DFT results

Formula  System  Functional  Remark  Result
reaction Rh(EtCp)(chd)* → Rh(chd)* + (EtCp)* on Rh(211) precovered with 7.9 O per nm²  1.78 nm² cell, chd: 1,3-cyclohexadiene  RPBE//rev-vdW-DF2  the layer rearranges into a higher form than its reference, and a lower one may exist; an adsorbate's ring lies on the surface, and has nearly left its metal; a lower path may have been missed; the reactant is unbound in this method, so this means little  activation barrier from the adsorbed reactant 0.51 eV
surface reaction AlH(CH3)2_ads → AlH(CH3)_ads + CH3_ads on NiAl(100), Al termination  -  r²SCAN+rVV10//rev-vdW-DF2  the same calculation in rev-vdW-DF2 missed its lab check; the saddle has no imaginary mode on a rigid slab  activation barrier from the adsorbed reactant 0.02 eV; energy of the transition state relative to the gas-phase reactant -2.42 eV
N2H4* → NH2NH* + H* on Mo(110) precovered with 12.5 CO/nm²  periodic surface cell of 1.12 square nanometres  rev-vdW-DF2  this method missed its lab check on clean surfaces' barriers  activation barrier from the adsorbed reactant 1.27 eV; reverse activation barrier from the separately adsorbed products 1.93 eV; energy of the transition state less that on the clean surface, both relative to the gas 0.77 eV
the reaction Ir(CH2CH)(C2H4)* → Ir(CH2CH)* + C2H4* on Ir(100)  -  r²SCAN+rVV10//rev-vdW-DF2  the same calculation in rev-vdW-DF2 missed its lab check; the saddle is mainly another motion than the bond's breaking  activation barrier from the adsorbed reactant 0.63 eV
reaction Ni(tmeda)(CH3)Cl* → Ni(tmeda)Cl* + CH3* on Al-terminated Ni2Al3(10-11)  tmeda: tetramethylethylenediamine  r²SCAN+rVV10//rev-vdW-DF2  the same calculation in rev-vdW-DF2 missed its lab check; a bond is so stretched that an adsorbate may be little more than its pieces  activation barrier from the adsorbed reactant 0.37 eV
the reaction Si2H6* → 2 SiH3* on Ru/Si-terminated CsCl-type RuSi(110) precovered with 14.4 Si per nm²  0.97 nm² cell  optB88-vdW//rev-vdW-DF2  the same calculation in rev-vdW-DF2 missed its lab check on clean surfaces' barriers; the surface itself rearranges  activation barrier from the adsorbed reactant 1.25 eV; reverse activation barrier from the separately adsorbed products 1.96 eV; energy of the transition state relative to the gas-phase reactant 0.79 eV
CH3CH2CH2CH* → CH3CH2CH2C* + H*, Al/Cu-terminated η2-CuAl(001), axes b < c < a  -  rev-vdW-DF2  this method missed its lab check  activation barrier from the adsorbed reactant 1.63 eV
reaction Cu(P(CH3)3)* → Cu* + P(CH3)3* on Al/Cu-terminated θ-CuAl2(101)  -  optB88-vdW//rev-vdW-DF2  the same calculation in rev-vdW-DF2 missed its lab check  activation barrier from the adsorbed reactant 0.70 eV
O2 dissociation (O2* → 2 O*) on Ru(0001) with 9.8 preadsorbed CO per nm²  periodic surface cell of 1.02 square nanometres  rev-vdW-DF2  this method missed its lab check on clean surfaces' barriers  activation barrier from the adsorbed reactant 0.11 eV; reverse activation barrier from the separately adsorbed products 3.35 eV
the reaction Si3H8* → SiH3SiH2* + SiH3* on Co/Si-terminated CoSi(100) precovered with 13.7 Si per nm²  1.17 nm² cell  r²SCAN+rVV10//rev-vdW-DF2  the same calculation in rev-vdW-DF2 missed its lab check on clean surfaces' barriers; the slab's lower magnetic state isn't used  activation barrier from the adsorbed reactant 0.95 eV; reverse activation barrier from the separately adsorbed products 2.23 eV; energy of the transition state relative to the gas-phase reactant 0.40 eV
SiBr2* → SiBr* + Br* on Si-terminated ZrSi2(021) (c < a < b)  -  r²SCAN+rVV10//rev-vdW-DF2  the same calculation in rev-vdW-DF2 missed its lab check  activation barrier from the adsorbed reactant 0.26 eV; energy of the transition state relative to the gas-phase reactant -2.51 eV
reaction Hf(N(CH3)2)2(Cp)* → Hf(N(CH3)2)(Cp)* + N(CH3)2* on Si-terminated HfSi(210) (axes b < c < a)  -  r²SCAN+rVV10//rev-vdW-DF2  the same calculation in rev-vdW-DF2 missed its lab check  activation barrier from the adsorbed reactant 1.22 eV
surface reaction AlH(CH3)2_ad → Al(CH3)2_ad + H_ad on Al-terminated Al3Ti(110) in the presence of 10.0 coadsorbed Cl per nm²  periodic surface cell of 1.4 square nanometres  r²SCAN+rVV10//rev-vdW-DF2  the same calculation in rev-vdW-DF2 missed its lab check on clean surfaces' barriers; the surface itself rearranges; an adsorbed state may be short-lived; the layer has a lower arrangement that the search missed; the barrier may be far too high, as the path may not begin at the reactant's lowest pose; the saddle has no imaginary mode on a rigid slab; may include a further rebuilding of the surface  activation barrier from the adsorbed reactant 0.58 eV
reaction Ti(CH3CH(CH3)O)4* → Ti(CH3CH(CH3)O)3(CH3C(CH3)O)* + H* on Si-terminated C54-TiSi2(111) precovered with 3.3 N(CH3)2 per nm²  periodic surface cell of 1.82 square nanometres  RPBE//rev-vdW-DF2  the reactant is unbound in this method, so this means little  activation barrier from the adsorbed reactant 1.75 eV
MoO2Cl2* dissociation to MoOCl2* + O* on the (110) face of Si-terminated Mo3Si carrying 3.7 N(CH3)2 per nm²  periodic surface cell of 1.35 square nanometres  rev-vdW-DF2  this method missed its lab check on clean surfaces' barriers; the layer rearranges into a higher form than its reference, and a lower one may exist; the search may have missed a lower arrangement of the layer  activation barrier from the adsorbed reactant 0.60 eV; energy of the transition state relative to the gas-phase reactant -1.93 eV; energy of the transition state less that on the clean surface, both relative to the gas 0.32 eV
splitting of (CH3)3CNH2* into CH3C(CH3)CH3* + NH2* on the mixed hafnium/nitrogen-terminated HfN(100) surface  -  RPBE//rev-vdW-DF2  -  activation barrier from the adsorbed reactant 1.32 eV; energy of the transition state relative to the gas-phase reactant 1.03 eV
elementary step cyclo[CH(CH3)CH2CH2CH2CH2]* → cyclo[C(CH3)CH2CH2CH2CH2]* + H* on ScSi(010) (Sc/Si termination, lattice parameters c < a < b)  -  optB88-vdW//rev-vdW-DF2  the same calculation in rev-vdW-DF2 missed its lab check  activation barrier from the adsorbed reactant 1.14 eV; energy of the transition state relative to the gas-phase reactant 0.39 eV
the reaction SiClF3* → SiClF2* + F* on Si-terminated Mo5Si3(110)  -  RPBE//rev-vdW-DF2  DFT didn't follow the whole path; the reactant is unbound in this method, so this means little  activation barrier from the adsorbed reactant 1.07 eV
SiH3Cl* → SiH2Cl* + H* on Br-precovered, Si-terminated tetragonal WSi2(112) (6.4 Br/nm²)  periodic surface cell of 1.24 square nanometres  optB88-vdW//rev-vdW-DF2  the same calculation in rev-vdW-DF2 missed its lab check on clean surfaces' barriers; the surface itself rearranges; the layer has a lower arrangement that the search missed; the layer rearranges into a higher form than its reference, and a lower one may exist  activation barrier from the adsorbed reactant 1.34 eV
the reaction Co(CH2CHCH2)(CO)3* → Co(CH2CHCH2)(CO)2* + CO* on Si-terminated CoSi2(111) precovered with 8.1 H per nm²  1.49 nm² cell  RPBE//rev-vdW-DF2  the layer has a lower arrangement that the search missed; the reactant is unbound in this method, so this means little  activation barrier from the adsorbed reactant 0.24 eV
reaction Mo((CH3)3CN)2(N(CH3)2)2* → Mo((CH3)3CN)(N(CH3)2)2* + (CH3)3CN* on Si-terminated tetragonal MoSi2(112) precovered with 19.4 Mo per nm²  periodic surface cell of 1.65 square nanometres  optB88-vdW//rev-vdW-DF2  the same calculation in rev-vdW-DF2 missed its lab check on clean surfaces' barriers; an adsorbed state may be short-lived; only an estimate, as no saddle converged  activation barrier from the adsorbed reactant 0.25 eV
formation of Ti(NH2)* and CH3CH(CH3)OH* from Ti(CH3CH(CH3)OH)(NH2)* on TiN(100) terminated by both N and Ti atoms  -  RPBE//rev-vdW-DF2  only an estimate, as no saddle converged  activation barrier from the adsorbed reactant 0.61 eV
Si3H8* → SiH3SiH2* + SiH3* step on Si-terminated TaSi2(10-12) already holding 7.9 CH3* per nm²  periodic surface cell of 1.53 square nanometres  RPBE//rev-vdW-DF2  the surface itself rearranges; the layer rearranges into a lower form than its reference; an adsorbed state may be short-lived; it may split as it lands; the layer has a lower arrangement that the search missed; counts from the reactant's rearranged layer; the top may be too high, as its layer is in a higher form than the reactant's; further bonds break past the saddle; the reactant is unbound in this method, so this means little  activation barrier from the adsorbed reactant 2.27 eV
SiH3CH3(ads) → SiH2CH3(ads) + H(ads) on NbSi2(10-12) (Si termination, Si precoverage 13.7 nm⁻²)  periodic surface cell of 1.53 square nanometres  optB88-vdW//rev-vdW-DF2  the same calculation in rev-vdW-DF2 missed its lab check on clean surfaces' barriers; the layer has a lower arrangement that the search missed  activation barrier from the adsorbed reactant 0.77 eV; reverse activation barrier from the separately adsorbed products 1.66 eV; energy of the transition state relative to the gas-phase reactant 0.31 eV
CHCCHC(a) → CCHCC(a) + H(a) on RuAl(110)-Al/Ru  -  RPBE//rev-vdW-DF2  -  activation barrier from the adsorbed reactant 0.85 eV
reaction C2* → 2 C* on Al-terminated D023-ZrAl3(110)  -  rev-vdW-DF2  this method missed its lab check  activation barrier from the adsorbed reactant 1.58 eV
reaction AlH3(N(CH3)3)* → AlH2(N(CH3)3)* + H* on Al-terminated γ-TiAl(110) precovered with 3.7 N(CH3)2 per nm²  periodic surface cell of 1.37 square nanometres  rev-vdW-DF2  this method missed its lab check on clean surfaces' barriers; the layer rearranges into a higher form than its reference, and a lower one may exist; an adsorbed state may be short-lived  activation barrier from the adsorbed reactant 0.03 eV
elementary step Ni(CH2CHCH2)2* → Ni(CH2CHCH2)(CH2CHCH)* + H* on NiSi(111) (Ni/Si termination, CH2CHCH2 precoverage 1.7 nm⁻²)  periodic surface cell of 1.16 square nanometres  optB88-vdW//rev-vdW-DF2  the same calculation in rev-vdW-DF2 missed its lab check on clean surfaces' barriers; the layer rearranges into a higher form than its reference, and a lower one may exist  activation barrier from the adsorbed reactant 0.80 eV; energy of the transition state relative to the gas-phase reactant -1.37 eV